Relaxed structures from a DFT study of the ligand transfer F* + SiHCl(CH3)2 → Cl* + SiHF(CH3)2, which hands Cl to a top Sc atom (originally bonded to 5 F) on ScF3(100) at its fivefold site

They can include metastable forms and reference structures, such as a clean host or a free molecule. Learned potentials proposed many of the starting structures, and made any amorphous part.

A slab (C2ClF90H7Sc30Si), relaxed in r2SCAN+rVV10 with the first 35 atoms held:
131
Lattice="12.7155 0 0 0 12.7155 0 0 0 27.5" pbc="T T F"
F 8.837 1.39 6.002
F 1.21 3.934 6.002
F 6.298 6.477 6
F 11.379 9.02 6.001
F 3.749 11.561 6.002
Sc 8.912 1.263 7.825
Sc 1.282 3.806 7.824
Sc 6.368 6.349 7.822
Sc 11.455 8.892 7.823
Sc 3.825 11.435 7.824
F 10.866 0.598 7.906
F 0.639 1.844 7.917
F 3.237 3.141 7.907
F 5.725 4.387 7.915
F 8.323 5.684 7.906
F 10.812 6.931 7.918
F 0.694 8.227 7.902
F 3.183 9.474 7.919
F 5.78 10.771 7.904
F 8.268 12.017 7.918
F 4.487 0.663 8.087
F 6.963 1.904 8.101
F 9.573 3.205 8.089
F 12.049 4.447 8.099
F 1.943 5.748 8.091
F 4.419 6.989 8.096
F 7.029 8.292 8.088
F 9.506 9.533 8.1
F 12.117 10.835 8.087
F 1.877 12.076 8.102
Sc 0.005 0.001 8.293
Sc 5.091 2.544 8.293
Sc 10.177 5.087 8.293
Sc 2.548 7.63 8.292
Sc 7.634 10.173 8.293
F 8.988 1.161 10.005
F 1.357 3.685 9.969
F 6.427 6.224 9.97
F 11.526 8.792 9.969
F 3.906 11.31 9.969
F 12.62 0.144 10.206
F 4.994 2.699 10.204
F 10.082 5.207 10.206
F 2.477 7.777 10.207
F 7.551 10.315 10.207
Sc 1.283 3.809 11.919
Sc 6.371 6.349 11.921
Sc 11.455 8.895 11.921
Sc 3.824 11.436 11.919
F 1.913 12.079 11.929
F 4.467 0.635 11.985
Sc 8.911 1.262 11.98
F 6.993 1.912 11.96
F 12.084 4.453 11.961
F 1.931 5.722 11.979
F 4.457 6.996 11.995
F 7.011 8.26 11.964
F 9.541 9.537 11.991
F 12.097 10.807 12.011
F 9.564 3.177 12.053
F 0.648 1.912 12.201
F 3.178 3.17 12.231
F 5.725 4.456 12.211
F 8.265 5.709 12.212
F 10.817 6.998 12.153
F 0.638 8.257 12.209
F 3.187 9.539 12.214
F 5.718 10.798 12.222
F 8.272 12.069 12.214
F 10.816 0.623 12.263
Sc 5.1 2.535 12.256
Sc 10.187 5.082 12.268
Sc 2.554 7.622 12.268
Sc 7.636 10.16 12.268
Sc 0.018 12.709 12.263
F 8.758 1.398 14.026
F 1.163 3.992 13.977
F 6.303 6.519 13.989
F 11.366 8.997 13.99
F 3.714 11.608 13.983
F 5.188 2.407 14.212
F 10.288 5.07 14.224
F 2.607 7.484 14.225
F 7.666 9.973 14.219
F 0.205 12.557 14.205
F 10.825 0.623 15.871
Sc 1.275 3.824 15.884
Sc 6.368 6.372 15.9
Sc 11.447 8.903 15.906
Sc 3.808 11.447 15.894
Sc 8.924 1.257 15.986
F 3.158 3.195 15.983
F 8.265 12.08 15.979
F 0.7 1.937 16.1
F 9.527 3.16 16.133
F 5.785 4.479 16.117
F 8.24 5.749 16.126
F 0.605 8.258 16.103
F 3.209 9.56 16.071
F 5.673 10.803 16.127
F 10.85 7.032 16.2
F 4.458 0.575 16.275
F 7.035 1.875 16.35
Sc 5.087 2.542 16.325
F 12.141 4.415 16.296
F 1.911 5.656 16.314
F 4.506 6.945 16.283
F 6.979 8.208 16.33
F 9.59 9.502 16.277
F 12.091 10.744 16.266
Sc 0.009 12.712 16.328
Sc 10.186 5.076 16.365
Sc 2.553 7.62 16.366
Sc 7.637 10.173 16.353
F 1.974 12.04 16.355
F 12.558 0.151 18.147
F 4.866 2.702 18.15
F 10.097 5.098 18.201
F 2.512 7.777 18.191
F 7.604 10.345 18.183
H 6.193 0.392 18.394
H 7.343 3.552 18.366
Cl 9.452 0.978 18.563
C 7.558 3.395 19.423
C 6.442 0.413 19.455
H 8.45 3.967 19.681
Si 7.81 1.605 19.794
H 6.737 12.123 19.755
H 5.545 0.714 20.001
H 6.704 3.77 19.993
H 8.379 1.408 21.145

A slab (C2ClF90H7Sc30Si), relaxed in r2SCAN+rVV10 with the first 35 atoms held:
131
Lattice="12.7155 0 0 0 12.7155 0 0 0 27.5" pbc="T T F"
F 8.837 1.39 6.002
F 1.21 3.934 6.002
F 6.298 6.477 6
F 11.379 9.02 6.001
F 3.749 11.561 6.002
Sc 8.912 1.263 7.825
Sc 1.282 3.806 7.824
Sc 6.368 6.349 7.822
Sc 11.455 8.892 7.823
Sc 3.825 11.435 7.824
F 10.866 0.598 7.906
F 0.639 1.844 7.917
F 3.237 3.141 7.907
F 5.725 4.387 7.915
F 8.323 5.684 7.906
F 10.812 6.931 7.918
F 0.694 8.227 7.902
F 3.183 9.474 7.919
F 5.78 10.771 7.904
F 8.268 12.017 7.918
F 4.487 0.663 8.087
F 6.963 1.904 8.101
F 9.573 3.205 8.089
F 12.049 4.447 8.099
F 1.943 5.748 8.091
F 4.419 6.989 8.096
F 7.029 8.292 8.088
F 9.506 9.533 8.1
F 12.117 10.835 8.087
F 1.877 12.076 8.102
Sc 0.005 0.001 8.293
Sc 5.091 2.544 8.293
Sc 10.177 5.087 8.293
Sc 2.548 7.63 8.292
Sc 7.634 10.173 8.293
F 8.97 1.143 9.999
F 1.334 3.693 9.97
F 6.421 6.216 9.968
F 11.521 8.77 9.967
F 3.908 11.312 9.971
F 12.632 0.151 10.205
F 5.03 2.687 10.208
F 10.111 5.237 10.207
F 2.477 7.768 10.208
F 7.551 10.337 10.205
Sc 1.283 3.805 11.922
Sc 6.368 6.35 11.919
F 7.004 8.263 11.928
Sc 11.452 8.89 11.919
Sc 3.826 11.437 11.922
F 1.914 12.078 11.93
F 4.47 0.633 11.992
Sc 8.916 1.26 11.972
F 6.995 1.903 12.015
F 9.562 3.18 11.974
F 12.088 4.453 12.006
F 1.921 5.721 11.995
F 4.452 6.988 12.002
F 9.539 9.533 11.974
F 12.1 10.802 11.981
F 10.819 0.613 12.236
F 0.645 1.908 12.207
F 3.18 3.17 12.172
F 5.732 4.455 12.222
F 8.266 5.713 12.202
F 10.816 6.994 12.208
F 0.635 8.254 12.204
F 3.188 9.538 12.208
F 5.719 10.798 12.232
F 8.274 12.07 12.248
Sc 5.098 2.535 12.268
Sc 10.181 5.074 12.265
Sc 2.551 7.622 12.27
Sc 7.636 10.157 12.26
Sc 0.018 12.702 12.261
F 8.854 1.467 14.009
F 1.242 3.948 13.991
F 6.319 6.542 13.985
F 11.378 9.056 13.983
F 3.694 11.609 13.988
F 5.076 2.439 14.224
F 10.238 4.961 14.222
F 2.597 7.512 14.228
F 7.672 9.905 14.201
F 0.19 12.542 14.208
F 10.838 0.642 15.875
Sc 1.287 3.816 15.904
Sc 6.364 6.372 15.896
Sc 11.44 8.902 15.894
Sc 3.805 11.457 15.898
F 8.287 12.053 15.852
Sc 8.922 1.237 15.963
F 0.699 1.928 16.102
F 5.754 4.492 16.095
F 8.233 5.722 16.117
F 10.846 7.013 16.069
F 0.595 8.264 16.126
F 3.197 9.573 16.108
F 5.671 10.796 16.068
F 7.031 1.861 16.172
F 3.149 3.192 16.187
F 4.438 0.579 16.302
F 9.526 3.127 16.305
F 12.141 4.4 16.289
F 1.899 5.668 16.288
F 4.503 6.963 16.27
F 9.587 9.483 16.294
Sc 7.632 10.17 16.324
F 12.079 10.745 16.284
Sc 0.002 12.709 16.33
Sc 5.113 2.537 16.364
Sc 10.183 5.069 16.35
Sc 2.548 7.628 16.37
F 6.986 8.2 16.36
F 1.962 12.041 16.366
F 7.597 10.437 18.139
F 12.517 0.171 18.158
F 5.15 2.668 18.195
F 10.148 5.264 18.183
F 2.502 7.743 18.199
Cl 9.05 0.617 18.526
H 11.08 2.663 18.56
H 8.297 3.7 19.346
Si 10.166 2.117 19.581
C 8.895 3.317 20.173
H 11.708 0.446 20.474
H 9.385 4.171 20.644
C 11.047 1.193 20.913
H 8.227 2.845 20.896
H 11.652 1.885 21.505
H 10.341 0.701 21.585

A slab (C2ClF90H7Sc30Si), relaxed in r2SCAN+rVV10 with the first 35 atoms held:
131
Lattice="12.7155 0 0 0 12.7155 0 0 0 27.5" pbc="T T F"
F 8.837 1.39 6.002
F 1.21 3.934 6.002
F 6.298 6.477 6
F 11.379 9.02 6.001
F 3.749 11.561 6.002
Sc 8.912 1.263 7.825
Sc 1.282 3.806 7.824
Sc 6.368 6.349 7.822
Sc 11.455 8.892 7.823
Sc 3.825 11.435 7.824
F 10.866 0.598 7.906
F 0.639 1.844 7.917
F 3.237 3.141 7.907
F 5.725 4.387 7.915
F 8.323 5.684 7.906
F 10.812 6.931 7.918
F 0.694 8.227 7.902
F 3.183 9.474 7.919
F 5.78 10.771 7.904
F 8.268 12.017 7.918
F 4.487 0.663 8.087
F 6.963 1.904 8.101
F 9.573 3.205 8.089
F 12.049 4.447 8.099
F 1.943 5.748 8.091
F 4.419 6.989 8.096
F 7.029 8.292 8.088
F 9.506 9.533 8.1
F 12.117 10.835 8.087
F 1.877 12.076 8.102
Sc 0.005 0.001 8.293
Sc 5.091 2.544 8.293
Sc 10.177 5.087 8.293
Sc 2.548 7.63 8.292
Sc 7.634 10.173 8.293
F 8.984 1.152 9.999
F 1.354 3.686 9.971
F 6.43 6.217 9.969
F 11.526 8.787 9.969
F 3.91 11.312 9.969
F 12.62 0.145 10.206
F 4.999 2.696 10.206
F 10.084 5.216 10.207
F 2.47 7.776 10.207
F 7.551 10.325 10.206
Sc 1.282 3.807 11.922
Sc 6.37 6.349 11.919
F 6.999 8.263 11.943
Sc 11.453 8.892 11.922
Sc 3.824 11.437 11.919
F 1.909 12.067 11.923
F 4.456 0.638 11.993
Sc 8.911 1.259 11.972
F 6.987 1.897 11.966
F 9.551 3.18 12.026
F 12.081 4.44 11.965
F 1.917 5.724 11.986
F 4.45 6.982 11.984
F 9.536 9.525 11.986
F 12.086 10.807 12.008
F 0.658 1.906 12.205
F 3.181 3.181 12.224
F 5.738 4.452 12.215
F 8.267 5.72 12.223
F 10.827 6.991 12.164
F 0.64 8.266 12.213
F 3.198 9.535 12.209
F 5.721 10.808 12.229
F 8.283 12.063 12.227
F 10.82 0.629 12.256
Sc 5.099 2.535 12.262
Sc 10.185 5.077 12.269
Sc 2.554 7.621 12.267
Sc 7.635 10.156 12.264
Sc 0.017 12.705 12.263
F 8.774 1.422 14.01
F 1.173 3.982 13.985
F 6.289 6.543 13.985
F 11.357 9.001 13.991
F 3.701 11.607 13.983
F 5.165 2.425 14.22
F 10.299 5.038 14.224
F 2.613 7.493 14.223
F 7.659 9.929 14.213
F 0.207 12.543 14.204
F 10.819 0.596 15.859
Sc 1.276 3.821 15.894
Sc 6.369 6.377 15.895
Sc 11.442 8.896 15.906
Sc 3.805 11.453 15.893
F 8.237 12.072 15.889
Sc 8.922 1.242 15.965
F 0.681 1.937 16.088
F 3.151 3.179 16.053
F 5.758 4.497 16.125
F 8.237 5.729 16.065
F 0.597 8.244 16.098
F 3.187 9.572 16.081
F 5.662 10.776 16.108
F 9.574 3.124 16.158
F 10.837 7.027 16.198
F 4.47 0.574 16.272
F 7.054 1.911 16.306
Sc 5.103 2.542 16.343
F 12.151 4.429 16.333
F 1.925 5.656 16.3
F 4.511 6.974 16.281
F 9.589 9.51 16.284
Sc 7.632 10.175 16.334
F 12.1 10.731 16.276
Sc 0.005 12.707 16.326
Sc 10.18 5.063 16.364
Sc 2.552 7.623 16.362
F 6.999 8.201 16.368
F 1.976 12.055 16.365
F 12.532 0.164 18.143
F 4.947 2.68 18.175
F 10.006 5.106 18.192
F 2.501 7.772 18.189
F 7.611 10.437 18.162
H 6.479 0.395 18.528
Cl 9.332 0.792 18.533
H 7.331 3.248 19.311
Si 7.448 0.805 19.563
C 7.254 2.547 20.142
H 7.801 11.281 20.477
H 6.27 2.681 20.595
H 8.023 2.792 20.876
C 7.624 12.267 20.906
H 6.702 12.23 21.492
H 8.443 12.522 21.58

A slab (ClF89Sc30), relaxed in r2SCAN+rVV10 with the first 35 atoms held:
120
Lattice="12.7155 0 0 0 12.7155 0 0 0 27.5" pbc="T T F"
F 8.837 1.39 6.002
F 1.21 3.934 6.002
F 6.298 6.477 6
F 11.379 9.02 6.001
F 3.749 11.561 6.002
Sc 8.912 1.263 7.825
Sc 1.282 3.806 7.824
Sc 6.368 6.349 7.822
Sc 11.455 8.892 7.823
Sc 3.825 11.435 7.824
F 10.866 0.598 7.906
F 0.639 1.844 7.917
F 3.237 3.141 7.907
F 5.725 4.387 7.915
F 8.323 5.684 7.906
F 10.812 6.931 7.918
F 0.694 8.227 7.902
F 3.183 9.474 7.919
F 5.78 10.771 7.904
F 8.268 12.017 7.918
F 4.487 0.663 8.087
F 6.963 1.904 8.101
F 9.573 3.205 8.089
F 12.049 4.447 8.099
F 1.943 5.748 8.091
F 4.419 6.989 8.096
F 7.029 8.292 8.088
F 9.506 9.533 8.1
F 12.117 10.835 8.087
F 1.877 12.076 8.102
Sc 0.005 0.001 8.293
Sc 5.091 2.544 8.293
Sc 10.177 5.087 8.293
Sc 2.548 7.63 8.292
Sc 7.634 10.173 8.293
F 8.99 1.155 9.993
F 1.353 3.697 9.981
F 6.421 6.232 9.974
F 11.521 8.799 9.975
F 3.928 11.318 9.976
F 12.597 0.156 10.197
F 4.982 2.683 10.205
F 10.11 5.214 10.206
F 2.47 7.751 10.211
F 7.53 10.317 10.206
F 1.882 12.036 11.827
F 6.971 1.864 11.907
Sc 1.291 3.804 11.936
Sc 6.367 6.348 11.929
Sc 11.44 8.891 11.928
Sc 3.808 11.441 11.927
F 4.413 0.646 12.03
Sc 8.905 1.26 11.969
F 9.529 3.188 12.025
F 12.083 4.411 12.004
F 1.881 5.732 12.04
F 4.434 6.95 12.016
F 6.953 8.277 11.97
F 9.512 9.49 11.987
F 12.042 10.822 12.029
F 10.833 0.657 12.217
F 0.682 1.889 12.196
F 3.2 3.207 12.222
F 5.768 4.438 12.205
F 8.281 5.752 12.2
F 10.856 6.982 12.171
F 0.641 8.302 12.207
F 3.218 9.527 12.195
F 8.313 12.052 12.204
Sc 0.014 12.706 12.221
Sc 5.109 2.531 12.267
Sc 10.186 5.074 12.267
Sc 2.546 7.627 12.275
Sc 7.62 10.164 12.265
F 5.713 10.848 12.26
F 8.676 1.43 13.99
F 1.227 3.879 14.012
F 6.313 6.498 13.996
F 11.348 9.015 14.002
F 3.562 11.603 14
F 5.216 2.407 14.222
F 10.289 5.033 14.216
F 2.586 7.555 14.235
F 7.665 9.983 14.212
F 0.435 12.49 14.157
F 10.913 0.608 15.039
Sc 9.111 1.189 15.907
Sc 1.347 3.794 15.924
Sc 6.382 6.358 15.912
Sc 11.405 8.898 15.917
Sc 3.697 11.492 15.916
F 5.589 10.832 16.029
F 8.387 12.043 15.979
Sc 12.553 0.041 16.074
F 3.209 3.14 16.124
F 9.659 3.094 16.134
F 5.794 4.468 16.12
F 8.259 5.718 16.104
F 10.853 7.018 16.142
F 0.653 1.9 16.175
F 0.575 8.291 16.151
F 3.124 9.609 16.166
F 12.05 10.796 16.222
F 4.416 0.583 16.272
F 7.195 1.809 16.304
F 12.205 4.413 16.291
F 1.946 5.652 16.25
F 4.509 6.972 16.261
F 6.984 8.207 16.309
F 9.558 9.492 16.319
Sc 7.573 10.194 16.336
Sc 5.237 2.489 16.362
Sc 10.219 5.046 16.356
Sc 2.544 7.63 16.375
F 1.815 12.108 16.441
Cl 10.842 0.586 17.832
F 7.447 10.389 18.149
F 5.111 2.611 18.181
F 10.131 5.125 18.181
F 2.483 7.7 18.201

A slab (C2ClF90H7Sc30Si), relaxed in r2SCAN+rVV10 with the first 35 atoms held:
131
Lattice="12.7155 0 0 0 12.7155 0 0 0 30" pbc="T T F"
F 8.837 1.39 6.002
F 1.21 3.934 6.002
F 6.298 6.477 6
F 11.379 9.02 6.001
F 3.749 11.561 6.002
Sc 8.912 1.263 7.825
Sc 1.282 3.806 7.824
Sc 6.368 6.349 7.822
Sc 11.455 8.892 7.823
Sc 3.825 11.435 7.824
F 10.866 0.598 7.906
F 0.639 1.844 7.917
F 3.237 3.141 7.907
F 5.725 4.387 7.915
F 8.323 5.684 7.906
F 10.812 6.931 7.918
F 0.694 8.227 7.902
F 3.183 9.474 7.919
F 5.78 10.771 7.904
F 8.268 12.017 7.918
F 4.487 0.663 8.087
F 6.963 1.904 8.101
F 9.573 3.205 8.089
F 12.049 4.447 8.099
F 1.943 5.748 8.091
F 4.419 6.989 8.096
F 7.029 8.292 8.088
F 9.506 9.533 8.1
F 12.117 10.835 8.087
F 1.877 12.076 8.102
Sc 0.005 0.001 8.293
Sc 5.091 2.544 8.293
Sc 10.177 5.087 8.293
Sc 2.548 7.63 8.292
Sc 7.634 10.173 8.293
F 8.987 1.159 10.005
F 1.356 3.684 9.969
F 6.427 6.223 9.969
F 11.526 8.789 9.969
F 3.905 11.308 9.969
F 12.621 0.146 10.206
F 4.996 2.698 10.204
F 10.084 5.21 10.207
F 2.477 7.778 10.207
F 7.552 10.314 10.207
Sc 1.283 3.807 11.919
Sc 6.371 6.347 11.921
Sc 11.455 8.893 11.922
Sc 3.824 11.435 11.92
F 1.911 12.069 11.929
F 4.459 0.636 11.983
Sc 8.911 1.259 11.979
F 6.99 1.902 11.961
F 9.556 3.178 12.047
F 12.082 4.443 11.963
F 1.923 5.723 11.976
F 4.454 6.986 11.994
F 7.003 8.261 11.962
F 9.538 9.527 11.991
F 12.089 10.808 12.007
F 0.656 1.908 12.203
F 3.18 3.176 12.23
F 5.733 4.451 12.212
F 8.268 5.716 12.212
F 10.825 6.993 12.161
F 0.641 8.263 12.208
F 3.195 9.535 12.218
F 5.721 10.803 12.223
F 8.28 12.065 12.216
F 10.819 0.627 12.263
Sc 5.1 2.533 12.256
Sc 10.186 5.079 12.268
Sc 2.554 7.62 12.268
Sc 7.636 10.158 12.268
Sc 0.018 12.707 12.263
F 8.761 1.4 14.025
F 1.165 3.993 13.977
F 6.303 6.519 13.988
F 11.369 9.002 13.99
F 3.717 11.611 13.985
F 5.184 2.403 14.212
F 10.283 5.056 14.224
F 2.604 7.478 14.224
F 7.665 9.968 14.219
F 0.206 12.553 14.205
F 10.824 0.619 15.871
Sc 1.274 3.822 15.884
Sc 6.368 6.369 15.899
Sc 11.447 8.9 15.905
Sc 3.808 11.445 15.895
Sc 8.923 1.252 15.984
F 3.155 3.19 15.987
F 8.264 12.075 15.974
F 0.698 1.936 16.098
F 9.525 3.154 16.145
F 5.782 4.476 16.108
F 8.238 5.742 16.127
F 0.603 8.253 16.109
F 3.205 9.558 16.063
F 5.671 10.799 16.128
F 10.847 7.028 16.184
F 4.455 0.574 16.281
F 7.032 1.869 16.347
Sc 5.086 2.541 16.325
F 12.139 4.411 16.295
F 1.911 5.653 16.32
F 4.505 6.943 16.281
F 6.98 8.204 16.331
F 9.59 9.499 16.279
F 12.091 10.74 16.268
Sc 0.009 12.71 16.328
Sc 10.185 5.072 16.364
Sc 2.553 7.618 16.366
Sc 7.637 10.169 16.352
F 1.974 12.038 16.357
F 12.558 0.151 18.147
F 4.87 2.715 18.149
F 10.101 5.11 18.2
F 2.521 7.784 18.19
F 7.604 10.342 18.182
H 7.387 3.553 18.335
H 6.18 0.405 18.372
Cl 9.444 0.961 18.561
C 6.424 0.423 19.434
C 7.565 3.396 19.399
H 8.451 3.964 19.683
H 6.71 12.128 19.731
Si 7.799 1.604 19.779
H 6.696 3.776 19.94
H 5.527 0.728 19.977
H 8.358 1.408 21.134

A slab (C2ClF90H7Sc30Si), relaxed in r2SCAN+rVV10 with the first 35 atoms held:
131
Lattice="12.7155 0 0 0 12.7155 0 0 0 30" pbc="T T F"
F 8.837 1.39 6.002
F 1.21 3.934 6.002
F 6.298 6.477 6
F 11.379 9.02 6.001
F 3.749 11.561 6.002
Sc 8.912 1.263 7.825
Sc 1.282 3.806 7.824
Sc 6.368 6.349 7.822
Sc 11.455 8.892 7.823
Sc 3.825 11.435 7.824
F 10.866 0.598 7.906
F 0.639 1.844 7.917
F 3.237 3.141 7.907
F 5.725 4.387 7.915
F 8.323 5.684 7.906
F 10.812 6.931 7.918
F 0.694 8.227 7.902
F 3.183 9.474 7.919
F 5.78 10.771 7.904
F 8.268 12.017 7.918
F 4.487 0.663 8.087
F 6.963 1.904 8.101
F 9.573 3.205 8.089
F 12.049 4.447 8.099
F 1.943 5.748 8.091
F 4.419 6.989 8.096
F 7.029 8.292 8.088
F 9.506 9.533 8.1
F 12.117 10.835 8.087
F 1.877 12.076 8.102
Sc 0.005 0.001 8.293
Sc 5.091 2.544 8.293
Sc 10.177 5.087 8.293
Sc 2.548 7.63 8.292
Sc 7.634 10.173 8.293
F 8.97 1.143 9.999
F 1.336 3.692 9.971
F 6.421 6.214 9.968
F 11.523 8.771 9.968
F 3.908 11.311 9.971
F 12.629 0.149 10.205
F 5.026 2.687 10.208
F 10.108 5.237 10.207
F 2.474 7.769 10.208
F 7.548 10.338 10.205
Sc 1.282 3.804 11.923
Sc 6.367 6.349 11.919
F 7 8.262 11.928
Sc 11.451 8.891 11.919
Sc 3.825 11.436 11.922
F 1.912 12.074 11.929
F 4.467 0.633 11.993
Sc 8.914 1.259 11.972
F 6.992 1.9 12.012
F 9.559 3.18 11.976
F 12.085 4.45 12.002
F 1.918 5.721 11.996
F 4.449 6.985 11.999
F 9.537 9.53 11.969
F 12.098 10.803 11.985
F 10.819 0.615 12.238
F 0.647 1.907 12.207
F 3.18 3.172 12.179
F 5.733 4.453 12.223
F 8.265 5.715 12.206
F 10.817 6.993 12.207
F 0.634 8.256 12.209
F 3.19 9.536 12.208
F 5.718 10.8 12.236
F 8.275 12.068 12.247
Sc 5.097 2.534 12.269
Sc 10.18 5.073 12.264
Sc 2.55 7.621 12.27
Sc 7.635 10.156 12.26
Sc 0.018 12.702 12.262
F 8.849 1.464 14.009
F 1.234 3.948 13.992
F 6.313 6.544 13.984
F 11.37 9.055 13.982
F 3.688 11.61 13.987
F 5.079 2.435 14.226
F 10.242 4.963 14.222
F 2.601 7.509 14.228
F 7.676 9.904 14.201
F 0.19 12.544 14.21
F 10.836 0.642 15.879
Sc 1.285 3.816 15.905
Sc 6.362 6.371 15.895
Sc 11.439 8.902 15.893
Sc 3.804 11.456 15.898
F 8.288 12.052 15.855
Sc 8.92 1.238 15.963
F 0.698 1.928 16.107
F 5.754 4.491 16.097
F 8.232 5.723 16.114
F 10.848 7.013 16.072
F 0.595 8.265 16.119
F 3.198 9.572 16.107
F 5.671 10.795 16.057
F 7.029 1.86 16.175
F 3.149 3.191 16.179
F 4.437 0.577 16.306
F 9.525 3.128 16.3
F 12.139 4.399 16.293
Sc 10.182 5.069 16.349
F 1.897 5.667 16.289
F 4.501 6.96 16.274
F 9.586 9.481 16.295
Sc 7.631 10.169 16.321
F 12.077 10.744 16.282
Sc 0.001 12.708 16.331
Sc 5.113 2.535 16.365
Sc 2.547 7.627 16.369
F 6.984 8.199 16.357
F 1.96 12.039 16.367
F 7.587 10.436 18.137
F 12.512 0.166 18.159
F 5.143 2.669 18.196
F 10.142 5.264 18.182
F 2.495 7.745 18.198
Cl 9.035 0.635 18.53
H 11.082 2.664 18.558
H 8.313 3.72 19.365
Si 10.169 2.122 19.583
C 8.909 3.327 20.188
H 11.715 0.448 20.466
H 9.403 4.174 20.668
C 11.052 1.19 20.909
H 8.24 2.851 20.907
H 11.653 1.88 21.506
H 10.346 0.693 21.575

A slab (C2ClF90H7Sc30Si), relaxed in r2SCAN+rVV10 with the first 35 atoms held:
131
Lattice="12.7155 0 0 0 12.7155 0 0 0 30" pbc="T T F"
F 8.837 1.39 6.002
F 1.21 3.934 6.002
F 6.298 6.477 6
F 11.379 9.02 6.001
F 3.749 11.561 6.002
Sc 8.912 1.263 7.825
Sc 1.282 3.806 7.824
Sc 6.368 6.349 7.822
Sc 11.455 8.892 7.823
Sc 3.825 11.435 7.824
F 10.866 0.598 7.906
F 0.639 1.844 7.917
F 3.237 3.141 7.907
F 5.725 4.387 7.915
F 8.323 5.684 7.906
F 10.812 6.931 7.918
F 0.694 8.227 7.902
F 3.183 9.474 7.919
F 5.78 10.771 7.904
F 8.268 12.017 7.918
F 4.487 0.663 8.087
F 6.963 1.904 8.101
F 9.573 3.205 8.089
F 12.049 4.447 8.099
F 1.943 5.748 8.091
F 4.419 6.989 8.096
F 7.029 8.292 8.088
F 9.506 9.533 8.1
F 12.117 10.835 8.087
F 1.877 12.076 8.102
Sc 0.005 0.001 8.293
Sc 5.091 2.544 8.293
Sc 10.177 5.087 8.293
Sc 2.548 7.63 8.292
Sc 7.634 10.173 8.293
F 8.982 1.151 10
F 1.355 3.687 9.971
F 6.431 6.217 9.968
F 11.527 8.785 9.969
F 3.91 11.313 9.969
F 12.62 0.145 10.206
F 5 2.694 10.206
F 10.085 5.22 10.207
F 2.468 7.773 10.207
F 7.55 10.326 10.206
Sc 1.281 3.806 11.923
Sc 6.37 6.348 11.918
F 6.993 8.264 11.94
Sc 11.453 8.891 11.921
Sc 3.823 11.436 11.918
F 1.907 12.062 11.923
F 4.451 0.639 11.995
Sc 8.911 1.259 11.972
F 6.985 1.89 11.969
F 9.545 3.181 12.023
F 12.078 4.434 11.963
F 1.911 5.725 11.989
F 4.448 6.976 11.979
F 9.534 9.519 11.983
F 12.081 10.808 12.004
F 0.663 1.903 12.204
F 3.182 3.185 12.224
F 5.743 4.449 12.214
F 8.269 5.725 12.225
F 10.833 6.989 12.169
F 0.641 8.271 12.215
F 3.202 9.533 12.206
F 5.722 10.812 12.23
F 8.287 12.061 12.23
F 10.821 0.634 12.257
Sc 5.099 2.535 12.263
Sc 10.185 5.076 12.267
Sc 2.554 7.62 12.266
Sc 7.634 10.155 12.263
Sc 0.017 12.704 12.263
F 8.777 1.425 14.012
F 1.17 3.976 13.986
F 6.283 6.542 13.983
F 11.355 9.009 13.99
F 3.698 11.603 13.983
F 5.163 2.427 14.221
F 10.301 5.028 14.222
F 2.619 7.494 14.222
F 7.658 9.922 14.212
F 0.205 12.541 14.205
F 10.819 0.596 15.857
Sc 1.274 3.819 15.895
Sc 6.367 6.375 15.893
Sc 11.442 8.896 15.903
Sc 3.804 11.452 15.893
F 8.235 12.069 15.881
Sc 8.922 1.239 15.966
F 0.679 1.935 16.092
F 3.149 3.179 16.059
F 5.758 4.496 16.131
F 8.237 5.728 16.054
F 0.599 8.247 16.087
F 3.187 9.571 16.085
F 5.662 10.776 16.105
F 9.572 3.122 16.171
F 10.839 7.025 16.189
F 4.469 0.573 16.268
F 7.053 1.907 16.31
Sc 5.102 2.541 16.346
F 12.149 4.427 16.337
F 1.923 5.656 16.293
F 4.51 6.972 16.283
F 9.587 9.508 16.284
Sc 7.632 10.173 16.332
F 12.098 10.73 16.279
Sc 0.003 12.705 16.327
Sc 10.178 5.063 16.362
Sc 2.551 7.622 16.361
F 6.997 8.199 16.368
F 1.975 12.055 16.365
F 12.526 0.159 18.144
F 4.946 2.671 18.179
F 10 5.123 18.189
F 2.489 7.766 18.188
F 7.608 10.433 18.16
H 6.477 0.37 18.531
Cl 9.333 0.748 18.527
H 7.352 3.221 19.292
Si 7.452 0.779 19.56
C 7.268 2.526 20.128
H 7.812 11.262 20.489
H 6.284 2.67 20.577
H 8.037 2.772 20.862
C 7.625 12.249 20.91
H 6.699 12.209 21.49
H 8.438 12.512 21.589
